Calculated properties

Crystal; Symmetry; System; Theory; Result
TaWCo6; I4mm; -; GAM; formation energy per atom 0.15 eV/atom
Ti₅N₄; I4/m; -; MACE-MPA-0 (machine-learned potential); mean atomic volume 10.7 Å³ per atom
MnCoZn₂; I4/mmm; P = 6 GPa; DFT (PBEsol); "density of states within about 0.2 eV of the Fermi energy 0.564 states/eV per atom; ⟨v_F⟩ 4.235 10⁵ m/s; spin polarization around the Fermi energy -37.31 %; maximum local spin moment 3.120 μB; orbital magnetic moment of the most magnetic element 0.015 μB"
MnCo₂Al₄; R-3m; -; PBEsol+DMFT; "largest persistent d-electron local moment in the paramagnet 2.670 μB; maximum instantaneous local moment of a d shell 2.987 μB"